Simulation summary

Compound, System, Method, Remark, Result
amorphous hydrogenated silicon carbonitride (a-SiCN:H) containing 21 at.% hydrogen (Si46N32C26H28 model), "reaction Si-N + H2O → Si-OH + H-N of one molecule with one Si-N bond, attack at Si bearing 3 N and 1 C, one 1.81 Å bond chosen as representative, leaving N attached to 3 Si with its other bonds 113° and 121° from it", r2SCAN on r2SCAN+rVV10 geometries, "barely checked against measurements; the glass is a bond-switching model; other bonds change too; this glass's gap and easiest reactions may be those of defects; probably about 0.2 eV too low, to judge by coupled cluster on molecules; the highest of 2 saddles", E(TS) − E(free molecule) − E(empty glass) 1.76 eV; barrier height from the molecule's lowest-energy configuration adjacent to the bond 1.94 eV
third transition state in the aqueous cleavage of the Si-Si bond of SiH2(OH)-SiF3 (a cluster model of silicon) by HF, "3 further explicit waters, etchant at 1 mol/L, associative path; at this point: Si-O forms and H transfer", B3LYP-D4/C-PCM, -, length of the Si–Si bond to the leaving group 4.259 Å; abs(ν_imag) 1102 cm^-1
substitutional N on the O site in amorphous Ga-Zn-O (Ga:Zn = 1:2), "on O site, pre-defect bond distances 1.87 Å to Ga and 1.99/2.20/2.21 Å to Zn", DFT (r2SCAN), "a learned potential made the glass; not checked against measurements, and a related check on crystals missed; a single hole may be bound too weakly; one site in one model; the holes would rather be in the valence band", E_CBM - E(+/0) 1.70 eV; E(+/0) - E_VBM -0.37 eV
aqueous cleavage of the Ge-F bond of [GeF5-F]²⁻ by OH⁻, "1 M etchant, +3 explicit H2O, dissociative route", ωB97M-V/SMD//B3LYP-D4, this method missed its lab check; continuum solvation is poor at so high a charge, complexation free energy at 25 °C (reactant complex minus separated reactants) 30.0 kJ/mol; free energy of the bond-cleaved intermediate (no replacement group bound) with respect to the isolated reactants at 25 °C 134.0 kJ/mol; ΔG of the product complex vs. separated reactants (25 °C) -3.9 kJ/mol